DFT results

Q: What does PBEsol ΔSCF on r2SCAN+rVV10 geometries give for a surface Zn atom (bonded to 4 O; 1.3 Å below the adsorbate-free surface's top heavy atom) beside the adsorbed product of the step OH* + N2H4 → NHNH2* + H2O on (0001) face of wurtzite-structure ZnO after hydroxylation, carrying 5.6 OH bridges per nm² (surface coverage 0.92 nm⁻²) (remark: the slab has an unscreened polarization field; the slab's own field lowers the top's lines by roughly 0.2 eV against the substrate's; its calibration, in a metal, may not carry over; the product may have lower forms)?
A: The Zn 2p3/2 binding energy (referenced to the vacuum level of the adsorbate-free surface, calibrated to one measured line) is 1024.70 eV.